DFT results

formula & symmetry & functional & remark & result \\
\hline
La2Au3Si3 & Pmmn & r2SCAN & - & interband imaginary permittivity ε″ at 3 eV 12; interband imaginary permittivity ε″ at 5 eV 9.1 \\
BaMgTe2O7 & Ama2 & r2SCAN & - & EFG V_zz (Ba) -9.97 ×10²¹ V/m²; asymmetry parameter η of the Ba EFG tensor 0.80; Ba NQCC (absolute value) 56.9 MHz; highest ν_NQR(Ba) 31.4 MHz; EFG V_zz (Mg) 1.90 ×10²¹ V/m²; asymmetry parameter η of the Mg EFG tensor 0.23 \\
Ca2Ni4GeSi3 & P-4m2 & r2SCAN & - & shear elastic modulus 55.8 GPa; tensile modulus 144 GPa; Poisson coefficient 0.29; crystallographic density D_x 5.15 g cm⁻³; inverse volume compressibility 117 GPa; A^U 0.44 \\
barium silver tantalum oxide Ba3AgTa2O9 & C2/m & r2SCAN & - & calculated E_gap 0.53 eV \\
intermetallic Hf3ZrCu2 & P4mm & r2SCAN & - & plasma frequency 3.38 eV; √⟨v_F²⟩ 4.13 ×10⁵ m/s; electrical resistivity times electron MFP 19.3 ×10⁻¹⁶ Ω m²; minimum plasma frequency 2.70 eV; max. plasma freq. 3.67 eV; ρ × λ (best axis) 15.9 ×10⁻¹⁶ Ω m² \\
rubidium lead gallium fluoride RbPbGaF6 & P312 & r²SCAN shifted to the HSE06 gap & - & threshold energy for direct absorption of 1 per micrometer 6.10 eV; calculated onset energy in excess of the band gap E_g 0.34 eV; threshold energy for direct absorption of 10 per micrometer 6.17 eV; direct absorption coefficient at 589 nm 0.00 per μm; theoretical maximum power conversion efficiency of a 0.5 μm thick solar cell from direct absorption 0.0 % \\
intermetallic Co2ZnIn5 & P4_2/m & r2SCAN & - & plasma frequency 1.88 eV; √⟨v_F²⟩ 5.54 ×10⁵ m/s; electrical resistivity times electron MFP 81.6 ×10⁻¹⁶ Ω m²; minimum plasma frequency 1.85 eV; max. plasma freq. 1.90 eV; ρ × λ (best axis) 78.8 ×10⁻¹⁶ Ω m² \\
intermetallic Ag3Zn3Ga2 & C2/m & r2SCAN & metallic, and in good metals electrons carry most of the heat & bulk/shear modulus ratio 4.11; longitudinal sound velocity 3.59 km/s; transverse wave speed c_T 1.54 km/s; average elastic wave velocity v_m 1.74 km/s; Debye temperature (Θ_D) 205 K; lower limit of lattice thermal conductivity 0.58 W/m·K \\
praseodymium iron oxide Pr5Fe2O12 & C2/m & r²SCAN+U & - & closest Fe–O contact distance 1.84 Å; closest Pr–O contact distance 2.39 Å \\
titanium iron germanide TiFe6Ge6 & P6/mmm & r2SCAN & - & closest Fe–Ge contact distance 2.48 Å; closest Ti–Ge contact distance 2.67 Å \\
intermetallic Nb6NiGa2 & P-62m & r2SCAN & - & Ga NQCC (absolute value) 23.6 MHz; highest ν_NQR(Ga) 11.8 MHz \\
barium rhenium oxide Ba4Re6O19 & I23 & r2SCAN & - & formation energy from the elements -2.22 eV atom⁻¹ \\
barium rhodium tin germanide BaRhSn2Ge & I4mm & r2SCAN & - & shear elastic modulus 32.2 GPa; tensile modulus 83.9 GPa; Poisson coefficient 0.30; crystallographic density D_x 7.38 g cm⁻³; inverse volume compressibility 70.3 GPa; A^U 0.05 \\
intermetallic Mg3Pt4Cu & P4/mmm & r2SCAN & - & platinum 5d occupation number per atom 9.3; centre of gravity of the occupied Pt 5d states with respect to the Fermi energy -3.09 eV; copper 3d occupation number per atom 9.8; centre of gravity of the occupied Cu 3d states with respect to the Fermi energy -2.29 eV \\
barium nickel germanide BaNiGe & P2_13 & r2SCAN & - & shear elastic modulus 28.1 GPa; tensile modulus 73.4 GPa; Poisson coefficient 0.31; crystallographic density D_x 6.31 g cm⁻³; inverse volume compressibility 63.0 GPa; A^U 0.03 \\
C14H15N3O4S & P-1 & r²SCAN+rVV10 & - & carbon 2p occupation number per atom 2.7; normalized first moment of the occupied C 2p projected density of states about the VBM -5.26 eV; hydrogen 1s occupation number per atom 0.7; normalized first moment of the occupied H 1s projected density of states about the VBM -5.76 eV; oxygen 2p occupation number per atom 4.4; normalized first moment of the occupied O 2p projected density of states about the VBM -4.11 eV \\